DFT results

gas-phase reaction SnH2F2 → SnH2F + F by r2SCAN-D4//PBE0-D3(BJ) => enthalpy of bond dissociation at 298 K 487.9 kJ mol⁻¹
gas-phase reaction AsMe2F → AsMe2 + F by CCSD(T)//PBE0-D3(BJ) => enthalpy of bond dissociation at 298 K 446.3 kJ mol⁻¹
the gas-phase reaction SiCl2(OH)2 → SiCl(OH)2 + Cl by ωB97M(2)//PBE0-D3(BJ) => enthalpy of bond dissociation at 298 K 481.4 kJ mol⁻¹
the gas-phase reaction InMe(OMe)2 → InMe(OMe) + OMe by PBE0-D3(BJ) (remark: not checked against measurements) => enthalpy of bond dissociation at 298 K 279.0 kJ mol⁻¹, reaction entropy at 298 K and 1 bar 167 J/(mol K)
gas-phase reaction VCl3(NCO) → VCl3 + NCO by PBE0-D3(BJ) (remark: not checked against measurements) => enthalpy of bond dissociation at 298 K 308.2 kJ mol⁻¹, reaction entropy at 298 K and 1 bar 158 J/(mol K)
gas-phase reaction WF5(OEt) → WF5 + OEt by r2SCAN-D4//PBE0-D3(BJ) (remark: not checked against measurements) => enthalpy of bond dissociation at 298 K 395.2 kJ mol⁻¹
gas-phase reaction ZnMe(CF3) → ZnMe + CF3 by CCSD(T)//PBE0-D3(BJ) (remark: the same calculation in ωB97M-V missed its lab check) => enthalpy of bond dissociation at 298 K 322.5 kJ mol⁻¹
gas-phase reaction ZnMe(NEt2) → Zn(NEt2) + Me by PBE0-D3(BJ) (remark: the same calculation in ωB97M-V missed its lab check) => enthalpy of bond dissociation at 298 K 310.1 kJ mol⁻¹, reaction entropy at 298 K and 1 bar 153 J/(mol K)
gas-phase reaction Rh(C5Me5)(chd) → Rh(chd) + C5Me5, chd: 1,3-cyclohexadiene by ωB97M-V//PBE0-D3(BJ) (remark: not checked against measurements; unsure, as CCSD(T) disagrees; a structure keeps a stray imaginary mode) => enthalpy of bond dissociation at 298 K 427.3 kJ mol⁻¹, Gibbs energy change on reaction at 298 K and 1 bar 357 kJ mol⁻¹, Gibbs energy change on reaction at 500 K and 1 bar 310 kJ mol⁻¹, Gibbs energy change on reaction at 700 K and 1 bar 264 kJ mol⁻¹
gas-phase reaction SeMe → Se + Me by ωB97M(2)//PBE0-D3(BJ) => enthalpy of bond dissociation at 298 K 267.8 kJ mol⁻¹
gas-phase reaction NbI4 → NbI3 + I by ωB97M(2)//PBE0-D3(BJ) (remark: not checked against measurements) => enthalpy of bond dissociation at 298 K 279.0 kJ mol⁻¹
the gas-phase reaction Hf(OEt)4 → Hf(OEt)3 + OEt by ωB97M-V//PBE0-D3(BJ) (remark: not checked against measurements) => enthalpy of bond dissociation at 298 K 484.5 kJ mol⁻¹, Gibbs energy change on reaction at 298 K and 1 bar 429 kJ mol⁻¹, Gibbs energy change on reaction at 500 K and 1 bar 388 kJ mol⁻¹, Gibbs energy change on reaction at 700 K and 1 bar 347 kJ mol⁻¹
the gas-phase reaction ZnMe(NHtBu) → ZnMe + NHtBu by CCSD(T)//PBE0-D3(BJ) (remark: not checked against measurements) => enthalpy of bond dissociation at 298 K 347.6 kJ mol⁻¹
gas-phase reaction HfI(OMe)3 → HfI(OMe)2 + OMe by PBE0-D3(BJ) (remark: not checked against measurements) => enthalpy of bond dissociation at 298 K 474.9 kJ mol⁻¹, reaction entropy at 298 K and 1 bar 177 J/(mol K)
the gas-phase reaction Fe(tfac)3 → Fe(tfac)2 + tfac, tfac: trifluoroacetylacetonato by PBE0-D3(BJ) (remark: not checked against measurements; a ground state's spin is unsure) => enthalpy of bond dissociation at 298 K 207.9 kJ mol⁻¹, reaction entropy at 298 K and 1 bar 207 J/(mol K)
gas-phase reaction Ti(MeCp)(OMe)3 → Ti(MeCp)(OMe)2 + OMe by CCSD(T)//PBE0-D3(BJ) (remark: not checked against measurements) => enthalpy of bond dissociation at 298 K 367.4 kJ mol⁻¹